compound & space group & case & method & remark & result \\
\hline
cubic Ti$_3$Cu & Pm$\bar{3}$n & neutral titanium-on-copper antisite defect (TiCu), supercell of 32 atoms & DFT-PBEsol & - & density of states within about 0.4 eV of the Fermi level 1.315 states/eV per atom \\
SrLa3Au4 & P4/mmm & neutral Sr-on-La antisite (site 3 of 3), 32-atom cell & optB86b-vdW & - & density of states within about 0.4 eV of the Fermi level 0.789 states/eV per atom \\
trigonal La$_2$Pd$_6$Zn & P$\bar{3}$m1 & neutral lanthanum vacancy defect (VLa), supercell of 27 atoms & DFT-HSE06 & - & density of states within about 0.4 eV of the Fermi level 0.232 states/eV per atom \\
orthorhombic Ba$_2$Mg$_4$In$_3$Ga & C222 & gold atom occupying an indium lattice site (AuIn) (4-fold site), 1 in every 9 substituted & DFT-r2SCAN & - & density of states within about 0.4 eV of the Fermi level 0.555 states/eV per atom \\
cubic AgAuSn & F$\bar{4}$3m & - & HSE12s & - & density of states within about 0.4 eV of the Fermi level 0.338 states/eV per atom \\
orthorhombic IrRh$_3$ & Pmmm & neutral iridium-on-rhodium antisite defect (IrRh) (next to 2 Ir and 10 Rh), supercell of 32 atoms & DFT-PBEsol & - & density of states within about 0.4 eV of the Fermi level 1.196 states/eV per atom \\
tetragonal PtZn$_3$ & I4/mmm & palladium atom occupying a platinum lattice site (PdPt), 1 in every 9 substituted & DFT-r2SCAN & - & density of states within about 0.4 eV of the Fermi level 0.217 states/eV per atom \\
hexagonal LaCo$_4$B & P6/mmm & gadolinium atom occupying a lanthanum lattice site (GdLa) (18-fold site), 1 in every 6 substituted & DFT-PBEsol & - & density of states within about 0.4 eV of the Fermi level 1.149 states/eV per atom; spin polarisation near the Fermi level -53.01 %; net spin moment of the cell 26.55 μB; largest spin moment on one atom 6.807 μB \\
triclinic HfW$_3$C$_4$ & P$\bar{1}$ & niobium atom occupying a tungsten lattice site (NbW) (site 2 of 2), 1 in every 12 substituted & rev-vdW-DF2 & doubtful: the cells may differ in a second way, such as a distortion that only some of them made, so their differences needn't come from the stated change & density of states within about 0.4 eV of the Fermi level 0.301 states/eV per atom \\
orthorhombic PbO$_2$ & Pnma & - & DFT-HSE06 & - & density of states within about 0.4 eV of the Fermi level 0.104 states/eV per atom \\
cubic Cr$_2$Ir & Fd$\bar{3}$m & neutral oxygen interstitial (O$_{i}$), supercell of 24 atoms & r²SCAN-L & - & density of states within about 0.4 eV of the Fermi level 0.777 states/eV per atom \\
fcc Ir & Fm-3m & - & DFT-r2SCAN & - & density of states within about 0.4 eV of the Fermi level 0.857 states/eV per atom \\